Sr₃Al [P4/mmm, No. 123] by PET-OMat-S (machine-learned potential) => isotropic shear modulus μ (Hill approximation) 10.21 GPa, Hill Young's modulus EH 25.38 GPa, c11 30.64 GPa, c12 10.31 GPa, c13 11.53 GPa, c33 21.79 GPa
HfTiO4 [Cmmm], on the lattice of HfGeO4 by r2SCAN => isotropic shear modulus μ (Hill approximation) 81.53 GPa, Hill Young's modulus EH 223.6 GPa, ν (Hill average) 0.371, longitudinal sound velocity vl (polycrystalline) 7.344 km/s, transverse elastic wave velocity in the polycrystal 3.325 km/s
Sc₅YN₆ [P4/mmm, No. 123] by PET-OMat-S+D3(BJ) (machine-learned potential) => isotropic shear modulus μ (Hill approximation) 151.3 GPa, Hill Young's modulus EH 359.5 GPa, c11 395.2 GPa, c12 89.69 GPa, c13 90.59 GPa, c33 398.6 GPa
Ti₂Nb₆C₄AsP₃ [Cm, No. 8] by SevenNet-0 (machine-learned potential) => isotropic shear modulus μ (Hill approximation) 79.42 GPa, Hill Young's modulus EH 209.1 GPa, ν (Hill average) 0.316, longitudinal sound velocity vl (polycrystalline) 6.704 km/s, transverse elastic wave velocity in the polycrystal 3.476 km/s, Debye temperature from elastic constants 483.8 K
Sn₂Ge₅Se₇ [R3̄m, No. 166] by MACE-MPA-0 (machine-learned potential) => isotropic shear modulus μ (Hill approximation) 27.91 GPa, Hill Young's modulus EH 72.11 GPa, c11 92.83 GPa, c12 31.11 GPa, c13 47.89 GPa, c33 80.61 GPa
In5AsSb4 [R3m] by PET-MAD-S 1.6 (machine-learned potential) => isotropic shear modulus μ (Hill approximation) 21.78 GPa, Hill Young's modulus EH 56.38 GPa, c11 79.00 GPa, c12 30.31 GPa, c13 26.79 GPa, c33 85.15 GPa
Ba₄Pb₃O₁₀ [I4/mmm, No. 139] by SevenNet-0 (machine-learned potential) => isotropic shear modulus μ (Hill approximation) 52.63 GPa, Hill Young's modulus EH 131.8 GPa, c11 177.3 GPa, c12 37.92 GPa, c13 47.74 GPa, c33 177.6 GPa
MgAg2SnTe3Se [Ama2] by PET-OMat-S (machine-learned potential) => isotropic shear modulus μ (Hill approximation) 12.13 GPa, Hill Young's modulus EH 32.73 GPa, highest zone-center phonon frequency of the computed cell 250.3 cm⁻¹, energy per atom referenced to the Cm-ordered phase with 50% unlike pairs 2.871 meV per atom, ν (Hill average) 0.349, longitudinal sound velocity vl (polycrystalline) 3.175 km/s
Pb6SiS8 [F-43m] by MACE-MPA-0 (machine-learned potential) => isotropic shear modulus μ (Hill approximation) 11.40 GPa, Hill Young's modulus EH 27.76 GPa, c11 28.47 GPa, c12 10.32 GPa, c44 13.28 GPa, ν (Hill average) 0.217
Ca₂MgSbBi [Cmc2₁, No. 36] by r2SCAN => isotropic shear modulus μ (Hill approximation) 22.40 GPa, Hill Young's modulus EH 55.13 GPa, ν (Hill average) 0.230, longitudinal sound velocity vl (polycrystalline) 3.686 km/s, transverse elastic wave velocity in the polycrystal 2.182 km/s
AgZn₂GaO₄ [Aem2, No. 39] by SevenNet-0 (machine-learned potential) => isotropic shear modulus μ (Hill approximation) 28.98 GPa, Hill Young's modulus EH 80.12 GPa, highest zone-center phonon frequency of the computed cell 588.9 cm⁻¹, total-energy difference E − E(ordered I4̄2m) 33.61 meV per atom, ν (Hill average) 0.382, longitudinal sound velocity vl (polycrystalline) 5.109 km/s
Hf₃Si₃N₈ [C2, No. 5] by PET-OMAD-S+D3(BJ) (machine-learned potential) => isotropic shear modulus μ (Hill approximation) 77.65 GPa, Hill Young's modulus EH 203.8 GPa, ν (Hill average) 0.312, longitudinal sound velocity vl (polycrystalline) 6.085 km/s, transverse elastic wave velocity in the polycrystal 3.180 km/s, Debye temperature from elastic constants 472.0 K
CdZn₃Te₄ [P4̄m2, No. 115] by MACE-MPA-0 (machine-learned potential) => isotropic shear modulus μ (Hill approximation) 17.53 GPa, Hill Young's modulus EH 46.28 GPa, c11 71.49 GPa, c12 19.63 GPa, c13 36.02 GPa, c33 58.75 GPa
CsSrP [P4/nmm, No. 129] by MACE-MPA-0 (machine-learned potential) => isotropic shear modulus μ (Hill approximation) 10.03 GPa, Hill Young's modulus EH 25.99 GPa, c11 38.69 GPa, c12 7.18 GPa, c13 16.19 GPa, c33 34.48 GPa
TaCo₃Al₂ [P4/mmm, No. 123] by MACE-MPA-0 (machine-learned potential) => isotropic shear modulus μ (Hill approximation) 88.40 GPa, Hill Young's modulus EH 230.6 GPa, c11 297.7 GPa, c12 128.1 GPa, c13 154.2 GPa, c33 298.8 GPa
MnRhNiIn [Pmmm, No. 47] by SevenNet-0 (machine-learned potential) => isotropic shear modulus μ (Hill approximation) 33.47 GPa, Hill Young's modulus EH 93.17 GPa, ν (Hill average) 0.392, longitudinal sound velocity vl (polycrystalline) 4.524 km/s, transverse elastic wave velocity in the polycrystal 1.909 km/s, Debye temperature from elastic constants 260.7 K
NiPt4Ag3 [P3m1] by MACE-MPA-0 (machine-learned potential) => isotropic shear modulus μ (Hill approximation) 41.07 GPa, Hill Young's modulus EH 113.0 GPa, c11 230.6 GPa, c12 139.7 GPa, c13 99.00 GPa, c33 237.4 GPa
Mg₂SnSiN₄ [Aem2, No. 39] by PET-OMat-S (machine-learned potential) => isotropic shear modulus μ (Hill approximation) 74.38 GPa, Hill Young's modulus EH 188.5 GPa, highest zone-center phonon frequency of the computed cell 873.4 cm⁻¹, total-energy difference E − E(ordered I4̄2m) 14.04 meV per atom, ν (Hill average) 0.267, longitudinal sound velocity vl (polycrystalline) 7.511 km/s
Li₃CrH₆ [C2/m, No. 12] by PET-OMat-S (machine-learned potential) => isotropic shear modulus μ (Hill approximation) 23.45 GPa, Hill Young's modulus EH 59.60 GPa, ν (Hill average) 0.271, longitudinal sound velocity vl (polycrystalline) 6.893 km/s, transverse elastic wave velocity in the polycrystal 3.865 km/s, Debye temperature from elastic constants 631.4 K
V₄WIr₅ [P4/mmm, No. 123] by MACE-MPA-0 (machine-learned potential) => isotropic shear modulus μ (Hill approximation) 130.3 GPa, Hill Young's modulus EH 336.6 GPa, c11 511.2 GPa, c12 117.8 GPa, c13 186.7 GPa, c33 423.5 GPa
Cr₄HfSe₈ [P3̄m1, No. 164] by SevenNet-l3i5 (machine-learned potential) => isotropic shear modulus μ (Hill approximation) 29.42 GPa, Hill Young's modulus EH 74.14 GPa, c11 97.12 GPa, c12 38.57 GPa, c13 29.27 GPa, c33 78.87 GPa
Pb₂CPNIBr [Pm, No. 6] by MACE-MPA-0 (machine-learned potential) => isotropic shear modulus μ (Hill approximation) 6.24 GPa, Hill Young's modulus EH 16.52 GPa, ν (Hill average) 0.323, longitudinal sound velocity vl (polycrystalline) 2.126 km/s, transverse elastic wave velocity in the polycrystal 1.088 km/s, Debye temperature from elastic constants 116.1 K
Cd₆Co [R3̄, No. 148] by SevenNet-l3i5 (machine-learned potential) => isotropic shear modulus μ (Hill approximation) 4.26 GPa, Hill Young's modulus EH 12.51 GPa, c11 69.03 GPa, c12 62.47 GPa, c13 56.37 GPa, c33 73.61 GPa
Fe₂Pt₂Ni₇ [C2/m, No. 12] by PET-OMat-S (machine-learned potential) => isotropic shear modulus μ (Hill approximation) 77.44 GPa, Hill Young's modulus EH 205.3 GPa, ν (Hill average) 0.325, longitudinal sound velocity vl (polycrystalline) 5.091 km/s, transverse elastic wave velocity in the polycrystal 2.590 km/s, Debye temperature from elastic constants 378.1 K